Computed values

Calculations on rhombohedral Mo$_{4}$TeS$_{7}$ in R3m with r2SCAN+rVV10 yield a harmonic average of the effective mass of holes over crystal directions of 0.886 mₑ and a mixing enthalpy with respect to R3m MoS$_{2}$ and R3m MoTe$_{2}$ of 12.65 meV atom⁻¹.